a-InGaZnO4 (cooling rate 270 K/ps), O atom (neighbours Ga at 1.81 Å (which has 4 O), In at 2.09 Å (6 O), In at 2.14 Å (6 O)), defect-free, quenched sample 6
functional: r2SCAN ΔSCF
remark: not checked against measurements; a learned potential made the glass
core-level O 1s binding-energy shift (relative to its element's mean in the defect-free film): -0.11 eV